Within DFT (r2SCAN), an extra Ar atom in amorphous Ti37Al27C36 (in one cell, at the most stable site, with nearby atoms Al 2.72, Ti 2.78, Ti 2.90, C 2.94, Al 3.07, C 3.08, C 3.08, Ti 3.22, Ti 3.55 Å away) (remark: a most stable site has a host atom moved to another place, and a lower one may have been missed; a learned potential made the glass) is found to have a Bader charge on Ar of -0.20 e, an approximate V̄_Ar per atom of 17.9 Å3 and a maximum host-atom displacement (Al atom) of 3.25 Å. Within r²SCAN+rVV10, one Ar atom in Y2O3 (amorphous) (at one cell's bottleneck, in a ring of 5 Y and 5 O atoms, centred 1.91 Å from the nearest atom of the undisturbed glass, closest contact Ar to O 2.38 Å, at the transition state) (remark: a learned potential made the glass; bonds of the glass change) is found to have a Bader charge on Ar of -0.06 e, a largest atomic displacement u_max (glass atoms only) of 0.55 Å and a strain energy E_strain of the host glass of 1.17 eV. One Ar atom in SnO2 (amorphous) (at one cell's bottleneck, in a ring of 5 Sn and 5 O atoms, centred 1.46 Å from the nearest atom of the undisturbed glass, closest contact Ar to O 2.46 Å, at the transition state) was studied in r²SCAN+rVV10 (remark: a learned potential made the glass; bonds of the glass change), where its Bader charge on Ar equals -0.05 e, its largest atomic displacement u_max (glass atoms only) equals 1.02 Å and its strain energy E_strain of the host glass equals 2.03 eV. One Ar atom in Ga2O3 (amorphous) (most favorable site in one cell, center to nearest glass atom 2.26 Å before insertion, shortest contact after insertion 2.68 Å for Ar–O, no thermal motion) was studied in r²SCAN+rVV10 (remark: a learned potential made the glass; bonds of the glass change), where its Bader charge on Ar equals -0.02 e, its largest atomic displacement u_max (glass atoms only) equals 0.49 Å, its strain energy E_strain of the host glass equals 0.40 eV and its strain energy not recovered on removing the gas equals 0.04 eV.